substrate-free HfO$_2$ film 5 cation layers thick, cut parallel to the (-111) plane of the monoclinic P21/c crystal, pristine surfaces, ε$_{biaxial}$ = -1.5% / one-shot HSE06 on r²SCAN+rVV10 orbitals and geometries (remark: not checked against measurements) / surface energy (mean of both faces, relative to the equally strained crystal) 1.1 J/m2 / energy relative to the bulk monoclinic (P21/c) phase without strain 308.3 meV per cation / energy of the equally strained crystal that it was cut from relative to the bulk monoclinic (P21/c) phase without strain 28.1 meV per cation